Relaxed structures from a DFT study of these cases:
- O on C's site with added H near the interface of nitrided SiO2 on the polar faces of 4H-SiC
- O on C's site near the interface of nitrided SiO2 on the polar faces of 4H-SiC

They can include metastable forms and reference structures, such as a clean host or a free molecule. Learned potentials proposed many of the starting structures, and made any amorphous part.

A periodic cell (C82H4N13O63Si122, charge +1), relaxed in HSE06:
284
Lattice="11.0972 0 0 -0.4268 11.089 0 -0.4669 -0.38 26.8402" pbc="T T T"
C 7.97 0.713 0.549
C 2.014 2.075 0.727
C 3.272 7.305 0.705
C 0.189 7.96 0.689
C 10.113 2.954 0.808
C 6.322 6.529 0.763
C 1.201 5.079 0.875
N 8.357 8.802 0.91
N 5.386 9.582 0.898
N 10.528 10.984 0.917
N 4.988 1.389 0.951
N 7.079 3.621 0.991
N 4.176 4.294 1.006
N 9.233 5.84 1.029
N 2.434 10.264 0.969
Si 9.708 1.149 1.306
Si 5.011 7.867 1.298
Si 1.975 8.564 1.344
Si 10.03 9.301 1.303
Si 7.086 10.023 1.266
Si 1.561 0.34 1.366
Si 6.666 1.915 1.358
Si 3.741 2.598 1.382
Si 0.75 3.352 1.423
Si 8.76 4.15 1.439
Si 2.929 5.532 1.441
Si 8.031 7.09 1.415
Si 4.121 10.773 1.385
Si 5.826 4.79 1.451
Si -0.175 6.266 1.476
C 9.655 1.149 3.207
C 4.978 7.786 3.214
C 1.976 8.515 3.247
C 10.11 9.253 3.221
C 7.111 10.043 3.197
C 1.554 0.398 3.265
C 6.691 1.869 3.251
C 3.692 2.599 3.286
C 0.729 3.36 3.289
C 8.815 4.104 3.308
C 5.84 4.84 3.317
C 2.866 5.581 3.312
C -0.133 6.307 3.331
C 7.963 7.071 3.291
C 4.121 10.748 3.279
Si 0.263 1.637 3.85
Si 8.82 10.502 3.841
Si 6.262 0.154 3.886
Si 3.262 0.878 3.911
Si 8.384 2.371 3.885
Si 5.41 3.1 3.904
Si 2.435 3.846 3.916
Si 10.53 4.581 3.922
Si 7.541 5.342 3.927
Si 4.569 6.075 3.914
Si 1.576 6.806 3.92
Si 9.673 7.551 3.908
Si 6.684 8.311 3.866
Si 3.697 9.016 3.875
Si 0.703 9.754 3.872
C 0.244 1.654 5.728
C 8.822 10.494 5.749
C 6.263 0.148 5.788
C 3.244 0.869 5.849
C 8.383 2.372 5.778
C 5.411 3.097 5.794
C 2.43 3.849 5.802
C 10.534 4.594 5.805
C 7.542 5.335 5.808
C 4.57 6.07 5.801
C 1.579 6.821 5.817
C 9.676 7.549 5.796
C 6.686 8.291 5.777
C 3.706 9.009 5.784
C 0.707 9.761 5.792
Si 1.484 0.419 6.29
Si 9.647 1.132 6.369
Si 6.688 1.87 6.416
Si 3.709 2.613 6.407
Si 0.715 3.361 6.393
Si 8.819 4.1 6.402
Si 5.839 4.827 6.421
Si 2.867 5.58 6.415
Si -0.135 6.325 6.413
Si 7.969 7.057 6.418
Si 4.992 7.785 6.423
Si 2.011 8.546 6.433
Si 10.095 9.265 6.397
Si 7.122 10.004 6.404
Si 4.144 10.717 6.428
O 1.145 0.594 8.018
C 9.632 1.128 8.255
C 6.696 1.869 8.306
C 3.716 2.574 8.28
C 0.729 3.331 8.279
C 8.824 4.102 8.275
C 5.843 4.809 8.31
C 2.876 5.568 8.294
C -0.121 6.33 8.291
C 7.991 7.046 8.312
C 5.011 7.762 8.317
C 2.024 8.576 8.341
C 10.146 9.276 8.292
C 7.175 9.985 8.297
C 4.277 10.675 8.311
Si 10.865 -0.085 8.892
Si 7.96 0.631 8.933
Si 5.012 1.342 8.942
Si 2.026 2.084 8.88
Si 10.077 2.85 8.859
Si 7.131 3.591 8.936
Si 1.164 5.101 8.89
Si 9.278 5.811 8.934
Si 6.283 6.53 8.948
Si 8.436 8.766 8.941
Si 4.139 4.32 8.95
Si 3.309 7.275 8.971
Si 0.318 8.043 8.969
Si 5.508 9.456 8.954
H 2.738 0.479 9.113
Si 2.703 10.143 9.128
C 2.03 2.036 10.724
C 10.087 2.83 10.703
C 1.175 5.093 10.746
C -0.069 -0.101 10.778
C 8.002 0.62 10.826
C 5 1.336 10.834
C 7.146 3.583 10.826
C 9.286 5.792 10.831
C 6.291 6.526 10.839
C 8.442 8.768 10.829
C 4.153 4.304 10.852
C 3.301 7.243 10.872
C 0.307 8.007 10.869
C 5.453 9.459 10.855
C 2.489 10.155 10.974
Si 0.729 3.323 11.139
Si 9.726 1.139 11.422
Si 6.712 1.859 11.443
Si 8.871 4.056 11.436
Si 8.007 7.035 11.437
Si 1.622 0.36 11.509
Si 3.713 2.574 11.453
Si 5.875 4.804 11.48
Si 2.856 5.514 11.498
Si -0.108 6.261 11.495
Si 5.01 7.73 11.506
Si 2.011 8.441 11.542
Si 10.144 9.268 11.466
Si 7.149 9.985 11.465
Si 4.196 10.698 11.516
C 0.75 3.309 12.859
C 9.748 1.153 13.314
C 6.699 1.868 13.307
C 8.918 4.035 13.346
C 8.016 7.046 13.295
C 7.134 9.995 13.345
C 3.698 2.589 13.358
C 5.919 4.814 13.387
C 2.838 5.479 13.429
C -0.112 6.234 13.441
C 4.988 7.702 13.42
C 1.986 8.447 13.405
C 10.135 9.305 13.372
C 4.172 10.69 13.386
C 1.61 0.394 13.484
Si 0.376 1.821 13.884
Si 8.425 2.343 13.914
Si 2.225 3.714 13.88
Si -0.359 4.363 13.893
Si 7.68 5.318 13.919
Si 8.825 10.543 13.944
Si 6.284 0.149 13.966
Si 3.357 0.87 14.01
Si 5.436 3.112 13.989
Si 9.695 7.57 13.953
Si 6.721 8.248 13.974
Si 3.705 8.957 13.953
Si 4.567 5.941 14.057
Si 1.579 6.703 14.106
Si 0.737 9.719 14.077
C 0.747 3.277 15.173
O 8.42 2.183 15.549
O 7.975 5.445 15.526
H 6.734 8.243 15.452
O 3.661 0.961 15.628
O 3.502 8.914 15.569
O 8.577 10.741 15.573
N 6.329 0.413 15.698
N 5.385 3.096 15.744
O 4.561 5.661 15.69
N 9.52 7.772 15.66
N 0.75 9.41 15.815
N 1.642 6.771 15.875
Si 7.952 0.756 16.196
Si 5.076 1.462 16.297
H 0.73 3.246 16.26
Si 2.14 8.415 16.299
Si 9.002 6.315 16.427
Si 5.025 4.487 16.736
O 10.369 5.435 16.69
Si -0.609 8.768 16.7
Si 0.615 6.243 17.191
O 6.136 5.173 17.703
O 8.229 6.769 17.737
O 0.032 7.671 17.719
O 7.943 0.878 17.77
O 3.931 3.922 17.829
O 2.584 8.415 17.825
O 9.792 9.692 17.823
O 4.918 1.519 17.908
Si 6.885 6.349 18.519
O 1.154 5.648 18.618
O 5.968 7.673 18.685
O 0.281 0.655 18.828
Si 4 2.582 18.753
O 2.52 1.975 18.946
Si 10.019 10.471 19.219
Si 7.63 0.377 19.267
O 6.033 10.338 19.292
Si 2.468 8.851 19.36
O 2.068 10.415 19.372
Si 1.724 0.737 19.566
Si 5.54 8.841 19.725
O 9.001 -0.27 19.774
O 7.449 5.812 19.924
Si 0.682 6.374 20.035
O 3.952 8.777 19.976
O 7.419 1.717 20.136
O 10.144 6.21 20.128
O 1.431 7.832 20.089
O 4.61 2.796 20.222
O -0.373 9.823 20.564
Si 8.806 5.51 20.751
O 8.922 3.883 20.851
O 6.225 8.47 21.131
O 1.425 0.872 21.164
Si 7.913 2.704 21.332
O 1.19 5.665 21.404
Si 5.12 2.618 21.741
Si 0.209 10.693 21.829
O 6.542 3.382 21.883
O 5.425 1.08 22.164
O 8.562 6.111 22.222
O 7.608 10.426 22.162
O 8.637 1.842 22.5
Si 6.61 9.213 22.493
O 10.525 0.072 22.768
O 3.99 3.133 22.759
O 1.253 9.93 22.807
Si 8.97 0.339 23
Si 1.29 5.785 23.005
O 5.323 9.818 23.25
O 7.336 8.158 23.429
Si 5.278 0.239 23.536
O 1.834 4.376 23.544
Si 7.725 6.608 23.487
O 2.336 6.924 23.464
O 6.391 5.713 23.687
O -0.096 6.123 23.754
O 3.722 0.217 23.886
Si 3.186 3.672 24.038
Si 2.027 10.369 24.165
O 8.62 0.027 24.569
O 4.574 7.328 24.706
O 6.135 0.87 24.782
O 4.19 4.692 24.79
Si 5.284 5.875 24.838
O 8.632 6.549 24.804
Si 2.979 7.535 24.801
O 2.544 9.064 24.941
O 1.506 0.15 25.137
O 2.645 2.551 25.076
Si 10.116 6.063 25.102
O -0.057 2.183 25.228
O 8.263 2.375 25.361
Si 7.594 0.874 25.506
O 9.964 4.487 25.489
Si 1.421 1.672 25.682
Si 9.724 2.926 25.827
O 2.526 6.728 26.146
O -0.31 7.153 26.141
O 6.099 5.882 26.229
H 0.779 4.714 26.627

A periodic cell (C82H4N13O63Si122, net moment 1 μB), relaxed in HSE06:
284
Lattice="11.0972 0 0 -0.4268 11.089 0 -0.4669 -0.38 26.8402" pbc="T T T"
C 7.989 0.716 0.55
C 2.033 2.08 0.718
C 3.292 7.313 0.707
C 0.208 7.965 0.696
C 10.131 2.956 0.807
C 6.343 6.537 0.762
N 5.011 1.395 0.932
C 1.219 5.085 0.871
N 8.383 8.806 0.915
N 5.416 9.579 0.877
N 10.547 10.988 0.913
N 7.098 3.626 0.987
N 4.199 4.312 0.98
N 9.252 5.843 1.027
N 2.454 10.267 0.955
Si 9.727 1.15 1.312
Si 5.032 7.872 1.302
Si 10.054 9.308 1.319
Si 7.109 10.024 1.272
Si 1.581 0.342 1.366
Si 6.685 1.919 1.361
Si 3.767 2.615 1.36
Si 0.769 3.357 1.422
Si 8.778 4.153 1.445
Si 5.847 4.799 1.448
Si 2.95 5.539 1.438
Si 8.052 7.095 1.422
Si 1.994 8.571 1.351
Si 4.149 10.772 1.365
Si -0.157 6.27 1.482
C 9.675 1.149 3.207
C 3.723 2.622 3.246
C 4.996 7.792 3.213
C 10.136 9.263 3.234
C 7.133 10.046 3.2
C 4.155 10.743 3.242
C 1.584 0.406 3.254
C 6.713 1.871 3.25
C 0.748 3.365 3.282
C 8.832 4.104 3.309
C 5.861 4.851 3.31
C 2.884 5.587 3.304
C -0.117 6.311 3.33
C 7.984 7.077 3.294
C 1.992 8.522 3.251
Si 6.279 0.155 3.889
Si 3.317 0.897 3.852
Si 0.284 1.641 3.85
Si 8.407 2.368 3.897
Si 5.435 3.111 3.898
Si 2.456 3.848 3.909
Si 10.546 4.585 3.924
Si 7.561 5.348 3.931
Si 4.586 6.081 3.915
Si 1.592 6.807 3.922
Si 9.694 7.561 3.921
Si 6.702 8.314 3.874
Si 3.713 9.024 3.874
Si 0.73 9.77 3.898
Si 8.84 10.505 3.858
C 3.341 0.909 5.714
C 0.269 1.657 5.717
C 6.27 0.145 5.794
C 8.409 2.36 5.79
C 5.447 3.116 5.782
C 2.447 3.848 5.793
C 10.541 4.597 5.799
C 7.563 5.341 5.808
C 4.582 6.076 5.8
C 1.586 6.813 5.81
C 9.695 7.565 5.804
C 6.696 8.293 5.78
C 3.713 9.015 5.782
C 0.746 9.803 5.832
C 8.835 10.494 5.763
Si 1.615 0.502 6.243
Si 9.691 1.12 6.393
Si 6.704 1.867 6.422
Si 3.75 2.626 6.393
Si 0.723 3.367 6.391
Si 8.831 4.093 6.409
Si 5.859 4.84 6.424
Si 2.877 5.575 6.418
Si -0.131 6.325 6.417
Si 7.982 7.064 6.426
Si 4.996 7.794 6.427
Si 2.017 8.532 6.446
Si 10.12 9.287 6.433
Si 7.125 10.008 6.416
Si 4.127 10.74 6.412
O 1.774 0.939 7.807
C 9.672 1.104 8.273
C 6.684 1.854 8.31
C 3.773 2.644 8.279
C 0.715 3.386 8.277
C 8.82 4.081 8.28
C 5.858 4.829 8.311
C 2.884 5.541 8.295
C -0.146 6.313 8.293
C 7.971 7.035 8.317
C 4.99 7.772 8.319
C 2.018 8.433 8.335
C 10.089 9.222 8.317
C 7.112 9.99 8.309
C 4.085 10.724 8.324
Si 2.061 2.203 8.801
Si 7.976 0.625 8.938
Si 4.976 1.36 8.946
Si 10.087 2.831 8.864
Si 7.124 3.583 8.935
Si 4.167 4.335 8.946
Si 1.155 5.114 8.889
Si 9.259 5.797 8.934
Si 6.274 6.542 8.948
Si 3.299 7.235 8.965
Si 0.284 8.008 8.967
Si 8.393 8.755 8.951
Si 5.404 9.492 8.955
H 1.012 10.578 9.041
Si 10.402 10.911 9.044
Si 2.471 10.069 9.1
C 2.03 2 10.661
C 10.073 2.81 10.712
C 1.162 5.082 10.749
C 7.977 0.618 10.836
C 4.986 1.335 10.84
C 7.131 3.578 10.83
C 9.268 5.782 10.836
C 6.27 6.523 10.844
C 8.405 8.754 10.845
C -0.154 -0.13 10.914
C 4.142 4.299 10.854
C 3.281 7.233 10.873
C 0.279 8.002 10.878
C 5.416 9.463 10.856
C 2.464 10.163 10.971
Si 0.725 3.295 11.115
Si 6.692 1.855 11.445
Si 3.693 2.561 11.439
Si 8.86 4.043 11.434
Si 7.984 7.024 11.444
Si 1.585 0.348 11.5
Si 9.686 1.127 11.466
Si 5.86 4.799 11.48
Si 2.842 5.507 11.495
Si -0.124 6.252 11.493
Si 4.984 7.728 11.501
Si 1.99 8.442 11.533
Si 10.098 9.246 11.513
Si 7.12 9.982 11.463
Si 4.161 10.696 11.509
C 0.746 3.285 12.842
C 6.68 1.864 13.315
C 8.903 4.026 13.35
C 7.997 7.034 13.308
C 9.719 1.155 13.356
C 3.679 2.58 13.353
C 5.903 4.808 13.393
C 2.823 5.47 13.431
C -0.129 6.22 13.445
C 4.968 7.698 13.421
C 1.965 8.44 13.407
C 10.106 9.279 13.414
C 7.109 9.99 13.351
C 4.148 10.688 13.387
C 1.591 0.387 13.494
Si 0.359 1.811 13.885
Si 8.401 2.342 13.934
Si 2.211 3.703 13.871
Si -0.369 4.347 13.872
Si 7.665 5.306 13.925
Si 3.685 8.954 13.948
Si 6.259 0.143 13.965
Si 3.333 0.863 14.01
Si 5.413 3.105 13.983
Si 9.675 7.549 13.971
Si 6.699 8.241 13.975
Si 8.8 10.534 13.96
Si 4.551 5.937 14.055
Si 1.563 6.693 14.101
Si 0.716 9.71 14.082
C 0.734 3.274 15.16
O 7.964 5.421 15.538
H 6.713 8.238 15.455
O 3.635 0.961 15.633
O 8.38 2.187 15.573
O 3.488 8.905 15.57
O 8.543 10.73 15.592
N 6.301 0.406 15.703
N 5.359 3.093 15.745
O 4.55 5.663 15.695
N 9.508 7.741 15.682
N 0.736 9.396 15.827
N 1.627 6.759 15.878
Si 7.92 0.752 16.201
H 0.712 3.254 16.248
Si 5.051 1.458 16.293
Si 2.127 8.403 16.297
Si 8.991 6.285 16.44
Si 5.006 4.483 16.732
O 10.36 5.411 16.717
Si -0.618 8.744 16.707
Si 0.607 6.228 17.194
O 6.114 5.16 17.716
O 0.026 7.655 17.734
O 7.918 0.87 17.778
O 3.913 3.921 17.833
O 8.219 6.739 17.754
O 2.578 8.403 17.825
O 9.78 9.669 17.834
O 4.901 1.514 17.909
Si 6.871 6.331 18.528
O 1.153 5.637 18.626
O 5.962 7.662 18.698
O 0.273 0.643 18.825
Si 3.987 2.579 18.751
O 2.508 1.973 18.951
Si 10.01 10.459 19.218
Si 7.62 0.368 19.272
O 6.024 10.329 19.308
Si 2.461 8.843 19.356
O 2.063 10.408 19.372
Si 1.715 0.729 19.561
Si 5.531 8.83 19.735
O 8.995 -0.274 19.776
O 7.434 5.8 19.939
Si 0.676 6.369 20.034
O 3.942 8.768 19.981
O 7.412 1.709 20.143
O 10.137 6.203 20.128
O 1.425 7.829 20.093
O 4.604 2.789 20.22
O -0.38 9.817 20.568
Si 8.8 5.504 20.754
O 8.92 3.876 20.852
O 6.212 8.463 21.143
O 1.415 0.869 21.16
Si 7.91 2.698 21.333
O 1.182 5.665 21.407
Si 5.118 2.616 21.737
Si 0.205 10.689 21.828
O 6.539 3.382 21.88
O 5.431 1.081 22.166
O 8.569 6.106 22.226
O 7.609 10.42 22.162
O 8.634 1.837 22.501
Si 6.61 9.21 22.5
O 10.523 0.068 22.769
O 3.988 3.134 22.752
O 1.257 9.932 22.802
Si 8.967 0.334 23.003
Si 1.29 5.79 23.008
O 5.328 9.821 23.26
O 7.343 8.154 23.43
Si 5.286 0.244 23.543
O 1.839 4.382 23.543
Si 7.733 6.604 23.492
O 2.336 6.93 23.461
O 6.401 5.708 23.687
O -0.093 6.128 23.759
O 3.728 0.224 23.88
Si 3.19 3.675 24.035
Si 2.032 10.374 24.16
O 8.62 0.02 24.569
O 4.582 7.328 24.681
O 6.144 0.876 24.783
O 4.199 4.694 24.78
Si 5.292 5.878 24.836
O 8.64 6.552 24.808
Si 2.988 7.54 24.797
O 2.557 9.07 24.929
O 1.51 0.155 25.126
O 2.652 2.551 25.067
Si 10.123 6.066 25.113
O -0.047 2.187 25.22
O 8.278 2.372 25.357
Si 7.605 0.874 25.515
O 9.972 4.487 25.485
Si 1.428 1.674 25.682
Si 9.735 2.926 25.832
O 2.544 6.739 26.144
O -0.3 7.16 26.144
O 6.107 5.897 26.223
H 0.795 4.722 26.622

A periodic cell (C82H4N13O63Si122, charge -1), relaxed in HSE06:
284
Lattice="11.0972 0 0 -0.4268 11.089 0 -0.4669 -0.38 26.8402" pbc="T T T"
C 8.001 0.717 0.562
C 2.043 2.082 0.726
C 3.298 7.317 0.718
C 0.215 7.966 0.704
C 10.141 2.956 0.821
C 6.347 6.542 0.769
N 5.022 1.399 0.939
C 1.225 5.082 0.884
N 8.388 8.806 0.914
N 5.422 9.583 0.884
N 10.558 10.989 0.918
N 7.107 3.629 0.991
N 4.208 4.317 0.98
N 9.259 5.844 1.031
N 2.463 10.27 0.959
Si 9.744 1.149 1.336
Si 5.037 7.878 1.318
Si 10.06 9.309 1.329
Si 7.116 10.023 1.285
Si 1.591 0.344 1.387
Si 6.695 1.921 1.375
Si 3.777 2.619 1.374
Si 0.779 3.353 1.447
Si 2.957 5.542 1.45
Si 8.059 7.098 1.43
Si 2 8.578 1.368
Si 4.155 10.776 1.383
Si 8.787 4.155 1.459
Si 5.855 4.803 1.455
Si -0.149 6.272 1.494
C 9.698 1.149 3.228
C 3.734 2.629 3.25
C 5.001 7.799 3.223
C 10.139 9.264 3.232
C 7.14 10.048 3.206
C 1.597 0.408 3.262
C 6.728 1.873 3.259
C 0.76 3.357 3.305
C 8.843 4.105 3.317
C 5.87 4.857 3.313
C 2.892 5.593 3.311
C -0.11 6.313 3.336
C 7.99 7.079 3.298
C 1.994 8.531 3.263
C 4.16 10.751 3.253
Si 6.286 0.158 3.903
Si 3.318 0.906 3.88
Si 0.318 1.624 3.91
Si 8.427 2.365 3.911
Si 5.449 3.115 3.903
Si 2.468 3.852 3.923
Si 10.56 4.584 3.935
Si 7.571 5.349 3.938
Si 4.593 6.087 3.924
Si 1.599 6.817 3.934
Si 9.702 7.565 3.928
Si 6.707 8.318 3.883
Si 3.715 9.035 3.893
Si 0.726 9.786 3.93
Si 8.849 10.504 3.868
C 3.386 0.95 5.718
C 6.287 0.147 5.799
C 0.316 1.636 5.777
C 8.439 2.355 5.802
C 5.479 3.129 5.781
C 2.462 3.856 5.802
C 10.554 4.599 5.802
C 7.576 5.342 5.812
C 4.59 6.083 5.806
C 1.593 6.826 5.814
C 9.696 7.562 5.809
C 6.7 8.296 5.788
C 3.713 9.031 5.794
C 0.712 9.819 5.824
C 8.838 10.493 5.77
Si 9.733 1.109 6.401
Si 6.727 1.868 6.418
Si 3.78 2.636 6.391
Si 0.734 3.355 6.397
Si 8.849 4.092 6.41
Si 5.872 4.846 6.426
Si 2.879 5.585 6.419
Si -0.12 6.326 6.418
Si 7.988 7.063 6.427
Si 4.992 7.806 6.432
Si 10.125 9.288 6.431
Si 7.133 10.012 6.419
Si 4.128 10.76 6.439
Si 1.741 0.523 6.513
Si 1.997 8.574 6.455
H 2.261 10.522 7.292
C 9.741 1.064 8.295
C 6.73 1.858 8.309
C 3.81 2.638 8.265
C 0.716 3.375 8.272
C 8.833 4.072 8.282
C 5.862 4.828 8.313
C 2.886 5.544 8.295
C -0.143 6.301 8.294
C 7.967 7.018 8.32
C 4.989 7.778 8.325
C 1.995 8.427 8.347
C 10.056 9.197 8.329
C 7.124 9.983 8.317
C 4.156 10.741 8.356
Si 2.057 2.073 8.63
Si 7.995 0.616 8.941
Si 5.013 1.367 8.941
Si 10.105 2.819 8.864
Si 7.136 3.587 8.932
Si 4.161 4.325 8.939
Si 1.162 5.094 8.883
Si 9.266 5.786 8.932
Si 6.266 6.537 8.947
Si 2.412 10.139 8.925
O 0.92 10.914 8.863
Si 3.287 7.245 8.964
Si 0.274 7.995 8.97
Si 8.375 8.726 8.952
Si 5.416 9.497 8.967
Si 10.414 10.84 9.083
C 2.028 2.001 10.605
C 10.071 2.804 10.713
C 1.159 5.081 10.744
C 7.968 0.613 10.841
C 4.986 1.344 10.833
C 7.13 3.577 10.829
C 4.137 4.301 10.848
C 9.264 5.777 10.837
C 6.263 6.518 10.845
C 10.898 -0.143 10.938
C 3.275 7.238 10.872
C 0.263 7.997 10.881
C 8.389 8.743 10.851
C 5.409 9.457 10.864
C 2.437 10.179 10.875
Si 0.743 3.28 11.082
Si 1.574 0.348 11.446
Si 6.682 1.854 11.439
Si 3.67 2.558 11.402
Si 8.859 4.038 11.428
Si 7.975 7.014 11.443
Si 9.671 1.129 11.474
Si 5.851 4.794 11.472
Si 2.837 5.51 11.482
Si -0.126 6.247 11.485
Si 4.977 7.725 11.497
Si 1.981 8.468 11.491
Si 10.083 9.232 11.523
Si 7.106 9.975 11.464
Si 4.129 10.698 11.462
C 0.742 3.278 12.819
C 6.671 1.862 13.311
C 3.668 2.577 13.332
C 8.897 4.022 13.348
C 7.988 7.027 13.31
C 9.705 1.154 13.364
C 5.895 4.804 13.391
C 2.817 5.469 13.424
C -0.135 6.215 13.441
C 4.959 7.695 13.42
C 1.957 8.449 13.382
C 10.091 9.273 13.422
C 7.099 9.986 13.353
C 4.129 10.686 13.356
C 1.579 0.383 13.47
Si 6.24 0.139 13.945
Si 0.355 1.806 13.866
Si 8.39 2.341 13.934
Si 2.204 3.698 13.85
Si -0.37 4.34 13.853
Si 7.658 5.299 13.921
Si 3.674 8.957 13.928
Si 3.316 0.86 13.982
Si 5.397 3.1 13.967
Si 4.542 5.935 14.047
Si 9.668 7.541 13.968
Si 6.689 8.237 13.972
Si 8.788 10.531 13.962
Si 1.559 6.697 14.08
Si 0.708 9.714 14.063
C 0.73 3.271 15.141
O 7.959 5.412 15.538
H 6.706 8.231 15.453
O 3.616 0.955 15.612
O 8.358 2.186 15.576
O 3.479 8.913 15.554
O 8.525 10.726 15.596
N 6.279 0.398 15.69
N 5.34 3.088 15.736
O 4.544 5.663 15.693
N 9.505 7.732 15.683
N 0.728 9.399 15.816
N 1.623 6.765 15.867
Si 7.896 0.747 16.19
H 0.707 3.252 16.228
Si 5.029 1.451 16.274
Si 2.121 8.41 16.28
Si 8.989 6.276 16.435
Si 4.998 4.477 16.721
O 10.359 5.407 16.721
Si -0.62 8.74 16.697
Si 0.607 6.23 17.183
O 6.106 5.153 17.712
O 0.026 7.655 17.73
O 7.894 0.862 17.771
O 3.911 3.919 17.835
O 8.217 6.728 17.753
O 2.572 8.416 17.812
O 9.779 9.663 17.831
O 4.88 1.503 17.893
Si 6.868 6.321 18.523
O 1.154 5.64 18.619
Si 3.982 2.572 18.742
O 5.962 7.654 18.703
O 0.268 0.64 18.821
O 2.498 1.977 18.95
Si 10.007 10.455 19.213
Si 7.613 0.363 19.265
Si 2.456 8.845 19.344
O 6.019 10.322 19.312
O 2.062 10.412 19.376
Si 1.709 0.73 19.558
Si 5.527 8.823 19.736
O 8.99 -0.277 19.767
O 7.43 5.791 19.936
Si 0.673 6.371 20.026
O 3.936 8.761 19.972
O 7.41 1.704 20.139
O 10.134 6.198 20.123
O 1.419 7.832 20.084
O 4.603 2.768 20.214
O -0.384 9.82 20.568
O 8.919 3.87 20.849
Si 8.798 5.499 20.751
O 6.201 8.46 21.149
O 1.407 0.875 21.156
Si 7.906 2.693 21.33
O 1.178 5.675 21.405
Si 5.117 2.608 21.734
Si 0.202 10.693 21.829
O 6.535 3.382 21.869
O 5.441 1.079 22.174
O 8.567 6.1 22.223
O 7.614 10.413 22.159
O 8.626 1.833 22.498
Si 6.611 9.206 22.504
O 3.986 3.129 22.746
O 10.52 0.071 22.769
O 1.259 9.942 22.8
Si 8.963 0.332 23.007
Si 1.287 5.791 23.009
O 5.337 9.824 23.27
O 7.349 8.148 23.425
O 1.843 4.381 23.53
Si 7.739 6.598 23.496
O 2.327 6.933 23.465
Si 5.296 0.246 23.555
O 6.406 5.703 23.69
O -0.096 6.12 23.762
O 3.734 0.226 23.878
Si 3.191 3.674 24.033
Si 2.036 10.38 24.161
O 8.615 0.015 24.569
O 4.581 7.327 24.655
O 6.153 0.878 24.792
O 4.202 4.694 24.77
Si 5.293 5.88 24.837
O 8.647 6.548 24.808
Si 2.99 7.541 24.799
O 2.563 9.073 24.92
O 1.514 0.16 25.124
O 2.653 2.551 25.062
Si 10.129 6.062 25.126
O -0.04 2.187 25.227
O 8.292 2.365 25.362
Si 7.614 0.871 25.534
O 9.976 4.483 25.488
Si 1.434 1.676 25.697
Si 9.745 2.923 25.85
O 2.56 6.746 26.149
O -0.293 7.159 26.146
O 6.1 5.911 26.223
H 0.799 4.71 26.636
